Computed values

orthorhombic TiSi2 (Fddd), Nb_Ti center, with a the shortest axis and c the longest | LAK + defect scattering theory (remark: not checked against measurements) | orientationally averaged specific residual resistivity (dilute limit) 1.87 μΩ cm per at.%